{"compound": "InSiS3", "system": "neutral Si-on-In antisite in a sheet, 30-atom cell", "method": "r²SCAN", "remark": "doubtful", "EA [eV]": 4.7}
{"compound": "Fr₂HgF₂Cl₂ (100) surface", "space_group": "I4/mmm", "system": "9.9 Å thin film", "method": "r²SCAN+D3(BJ)-ATM", "EA [eV]": 2.8}
{"compound": "YBiO2I2", "space_group": "P4mm", "method": "r²SCAN+D3(BJ)", "unit-cell edge length a [Å]": 3.954, "unit-cell parameter c [Å]": 9.258}
{"compound": "RhAgTe₄ (100) surface", "space_group": "P2/m", "system": "20.5 Å thin film", "method": "optB86b-vdW", "vacuum work function [eV]": 5.1}
{"compound": "NaTaOCl₄", "space_group": "C2/m", "system": "two-dimensional crystal, number of layers: 1", "method": "rev-vdW-DF2", "calculated energy band gap [eV]": 2.8}
{"compound": "MgZr (110) surface", "space_group": "P4/nmm", "system": "10.8 Å thin film", "method": "EAM (force field)", "specific surface energy [J/m^2]": 1.1}
{"compound": "Sc₃Zn₄Si₂", "space_group": "P6̄2m", "method": "GGA-PBEsol", "cell volume per atom [Å³/atom]": 16}
{"compound": "ordered HgS₀.₅Te₀.₅ (110) surface", "space_group": "I4̄2d", "system": "8.8 Å thin film", "method": "HSE", "calculated energy band gap [eV]": 1.5}
{"compound": "Ba₂PtInO₆", "space_group": "Fm3̄m", "system": "neutral B interstitial defect, 30-atom cell, μ_i = μ_i(pure element)", "method": "r²SCAN-L", "remark": "doubtful: it includes the strain energy of another functional's geometry", "ΔE_f [eV]": -0.6}
{"compound": "Mg₂TeCl₂", "space_group": "R3̄m", "system": "substitutional Bi impurity at the Te site, 1-in-7 replacement", "method": "DFT-LDA", "remark": "doubtful: the moment doesn't fit the electron count, so bands are partly filled on this k-mesh", "calculated largest eigenvalue gap in the neighborhood of the Fermi level [eV]": 0.616, "calculated occupied-unoccupied gap [eV]": 0.000}
{"compound": "Y5SnSi2", "space_group": "I4/mcm", "system": "neutral Si vacancy, 32-atom cell, from the pure elements", "method": "r²SCAN", "ΔE_f [eV]": 2.9}
{"compound": "PbSn2SSe2", "space_group": "I4/mmm", "system": "neutral S vacancy, 30-atom cell, from the pure elements", "method": "DFT-LDA", "remark": "doubtful: it includes the strain energy of another functional's geometry", "ΔE_f [eV]": 2.6}
{"compound": "Nb₅SnGe₂", "space_group": "Fmmm", "method": "PBEsol+DMFT", "highest long-lived on-site d-electron moment in the paramagnetic (PM) phase [Bohr magnetons]": 0.091, "instantaneous d-shell moment (maximum over sites) [Bohr magnetons]": 1.739}
{"compound": "VPd2Zn", "space_group": "P4/mmm", "system": "(110) surface, 5.8 Å film", "method": "HSE", "vacuum work function [eV]": 4.5}
{"compound": "Mg2Cu3Zn", "space_group": "P63/mmc", "system": "neutral Mg-on-Zn antisite, 36-atom cell", "method": "SG4", "mean density of states in a window of roughly ±0.4 eV centred on E_F [states/eV per atom]": 0.343}
{"compound": "Al₂BAs₃ (100) surface", "space_group": "Imm2", "system": "11.2 Å thin film", "method": "MS-B86bl", "calculated E_g^dir [eV]": 1.214}
{"compound": "SmBiO₂Br₂", "space_group": "P4mm", "method": "CHGNet 0.3.0 (machine-learned potential)", "remark": "doubtful: it relaxed to a cell whose proportions differ from the given one's by over 8%", "cell volume per atom [Å³/atom]": 24}
{"compound": "Ba₆Sr₂Pd", "space_group": "Fm3̄m", "system": "neutral Sr-on-Ba antisite defect, periodic cell with 36 atoms", "method": "vdW-DF3-opt1", "calculated occupied-unoccupied gap [eV]": 0.000}
{"compound": "FeGa3", "space_group": "P42/mnm", "system": "N substituting for Ga (3-fold site), 1 in 24", "method": "GGA-PBEsol", "unit-cell edge length a [Å]": 6.168, "unit-cell parameter c [Å]": 6.472, "mean dopant-site bond length (CN = 3) [Å]": 1.863, "per-atom volume change ΔV/V_0 [%]": -0.070}
{"compound": "Ba₂GaSnAs (010) surface", "space_group": "P2₁/m", "system": "6.9 Å thin film", "method": "HSE12", "remark": "doubtful: it includes the strain energy of another functional's geometry", "specific surface energy [J/m^2]": 0.7}
{"compound": "Cs₃ClBr₂", "space_group": "P3̄m1", "method": "PET-MAD-S 1.6+D3(BJ) (machine-learned potential)", "heat of formation [eV per atom]": -2.2}
{"compound": "AgAuLiPO₄", "space_group": "I4̄", "method": "r²SCAN+D4", "cell volume per atom [Å³/atom]": 12}
{"compound": "Ir₂Pt₂Cu₃", "space_group": "P1̄", "method": "HSE", "mean density of states in a window of roughly ±0.4 eV centred on E_F [states/eV per atom]": 0.602}
{"compound": "MgLi₂SiSe₂S₂", "space_group": "C2", "method": "PET-OMat-S (machine-learned potential)", "Voigt–Reuss–Hill shear modulus [GPa]": 18.75, "modulus of elasticity (Hill average) [GPa]": 48.59, "maximum phonon frequency at Γ (simulation cell) [cm^-1]": 494.9, "alloy formation enthalpy from the I4̄2m parent compounds MgLi₂SiS₄ and MgLi₂SiSe₄ [meV/atom]": 2.587, "Poisson's ratio (Hill)": 0.296, "longitudinal sound velocity v_l (polycrystalline) [km s⁻¹]": 4.878}
{"compound": "CsLi₂BaBr₅", "space_group": "P4/mmm", "system": "substitutional Rb impurity at the Ba site, 1-in-4 replacement", "method": "PET-OMat-S (machine-learned potential)", "ΔE_sub [eV]": 3.3}
{"compound": "Pd₃Cu₂ (101) surface", "space_group": "P4/mmm", "system": "10.8 Å thin film", "method": "optB88-vdW", "vacuum work function [eV]": 5.0}
{"compound": "Ca₆AgGa₅ (010) surface", "space_group": "Cmmm", "system": "23.0 Å thin film", "method": "r²SCAN", "vacuum work function [eV]": 3.3}
{"compound": "Pt₃Zn₂", "system": "slab model of the (0001) surface, slab thickness ca. 11 Å, Miller indices {111} in the underlying cubic lattice, Ni substitution at the outermost Pt positions", "method": "GGA-PBEsol", "vacuum work function [eV]": 4.7}
{"compound": "Ag₅Sn₂", "space_group": "P1̄", "method": "GAM", "mean density of states in a window of roughly ±0.4 eV centred on E_F [states/eV per atom]": 0.303}
{"compound": "Y₂RuIn₃ (101̄0) surface", "space_group": "P6₃/mmc", "system": "10.0 Å thin film", "method": "PET-MAD-S 1.6 (machine-learned potential)", "specific surface energy [J/m^2]": 1.1}
{"compound": "Na2MgZrSe4", "space_group": "P2/m", "system": "neutral Mg interstitial, 32-atom cell, from the pure elements", "method": "GGA-PBEsol", "ΔE_f [eV]": 0.7}
{"compound": "BaNi₃Zn₂", "space_group": "P6/mmm", "system": "neutral vacancy on the Ba sublattice, periodic cell with 36 atoms", "method": "HISS", "mean density of states in a window of roughly ±0.4 eV centred on E_F [states/eV per atom]": 0.257}